A Zn atom (bonded to 3 O; to 4 O without the defect; 3.84 Å from the defect) at interstitial H (charge -1; as a hydroxyl; nearest metals Zn at 2.5 Å, In at 2.7 Å, Ga at 2.7 Å, Ga at 2.9 Å and Ga at 3.0 Å) in a-In–Ga–Zn–O with cation ratio In:Ga:Zn = 2:1:2 was studied in HSE06 on r2SCAN geometries (remark: such values missed their lab check; a learned potential made the glass; it may ionize in a larger cell; metals trap two of the electrons, and in HSE06 such forms are almost never as stable as charge +1; includes a lasting rearrangement of the glass; the sign means little, as η is near 1), where its quadrupole coupling C_Q of ⁶⁷Zn equals 17.7 MHz.
Within r2SCAN+rVV10, an isolated slab with 7 metal-atom layers built from bulk ferroelectric Pca21 HfO2 in the (110) orientation (polar axis c, bare) (remark: not checked against measurements) is found to have a surface stress along the cell's 5.04 Å edge (positive if tensile) of -1.89 N/m, a surface stress perpendicular to the cell's 5.04 Å edge (positive if tensile) of 3.76 N/m and a magnitude of the shear surface stress along the cell's 5.04 Å edge of 0.82 N/m.
vacant O site in amorphous InGaZnO4 (270 K/ps quench) (168-atom sample no. 6) was studied in DD-PBE0 + transition-state theory with r2SCAN prefactors (remark: a learned potential made the glass; not checked against measurements), where its log10 of the defect's diffusivity in cm²/s (at 100 °C, Fermi level at the conduction band minimum, with trapping at charge 0) equals -24.6, its log10 of the defect's diffusivity in cm²/s (at 200 °C, Fermi level at the conduction band minimum, with trapping at charge 0) equals -19.6, its log10 of the defect's diffusivity in cm²/s (at 300 °C, Fermi level at the conduction band minimum, with trapping at charge 0) equals -16.3 and its log10 of the defect's diffusivity in cm²/s (at 400 °C, Fermi level at the conduction band minimum, with trapping at charge 0) equals -13.9.
An O atom (bonded to C, and to 2 Mo of the surface) of intact adsorbed acetone on O-covered Mo(110) (0.50 ML, threefold sites, 2×1) (coverage 0.89 per nm²) was studied in PBEsol ΔSCF on r2SCAN+rVV10 geometries (remark: not checked against measurements), where its core-level O 1s binding-energy shift (relative to O bonded to C in gaseous acetone, after adding the adsorbate-free surface's work function) equals 0.01 eV.
CHOH adsorbed on Rh(211) precovered with 1.7 hfac per nm² (1.78 nm² cell, hfac: hexafluoroacetylacetonate) was studied in rev-vdW-DF2 (remark: this method missed its lab check on clean surfaces; the search may have missed a lower arrangement of the layer), where its formation energy (against CH4(g), H2O(g) and H2(g)) equals 0.83 eV.
Within RPBE//r2SCAN+rVV10, the etch step (*Si)SiH(OH)2 + HF(g) → *SiH + SiHF(OH)2(g) (HF breaking the last Si-Si back bond) on Si(111):H (1 H per top Si) (1.15 nm² cell) (remark: r2SCAN+rVV10 missed its lab check on barriers) is found to have an activation barrier (from the adsorbed state) of 1.57 eV, a transition-state energy (relative to the separated reactants) of 1.36 eV and a reverse barrier (from the adsorbed products) of 2.78 eV.
The band of the rock of NH2 bonded to Hf (one mode per cell) at the reacting site after the step O-HfCl3* + NH3 → O-HfCl2(NH2)* + HCl (earlier: HfCl4 binds at O-H and loses Cl as HCl) on (101) surface of α-cristobalite SiO2 with 4.9 Q³ silanols/nm² (1.6 nm² cell) was studied in r2SCAN+rVV10 (remark: the product may have lower forms), where its share of the named motion in the band equals 75 %.
Within r2SCAN+rVV10 on rev-vdW-DF2 geometries, an ordered monolayer of the carboxylic acid C7H6O2 (R-COOH → RCOO* + ½ H2, R = phenyl) on Ru(0001) (clean surface) (3.97 molecules per nm², 2 per cell) (remark: this kind of calculation missed its lab check; such changes were mostly too negative) is found to have a change in work function on coating of -1.66 eV.
a free-standing (111) film of 5 cation layers cut from polar orthorhombic (Pca21) ZrO2 (polar axis c, with 2 × (OH⁻ added on the positive face and H⁺ added on the negative face) per 46 Å² cell) was studied in r2SCAN+rVV10 (remark: not checked against measurements), where its energy of the crystal that it was cut from relative to the bulk monoclinic (P21/c) phase equals 34.8 meV per cation.
Zn_BV_N centre in freestanding single-layer hexagonal BN was studied in r2SCAN+rVV10 (remark: not checked against measurements), where its binding energy (positive if they attract) (between neutral defects) equals 6.70 eV.
Zr(NMe2)4 adsorbed on hydroxylated α-Al2O3(0001), with 15.3 bridging OH per nm² (coverage 0.73 per nm², intact) was studied in ωB97M-V//r2SCAN+rVV10 (remark: not checked against measurements), where its adsorption energy (negative if bound) equals -1.50 eV.
Within PBEsol (partly with r2SCAN force constants) + T-matrix and Boltzmann transport, the point defect B_Al in zincblende aluminium arsenide (neutral, 1e20 defects/cm³) (remark: the same calculation in r2SCAN missed its lab check) is found to have a reduction of the lattice thermal conductivity at 300 K of 37 % and an added thermal resistivity at 300 K of 8.2 m K/kW.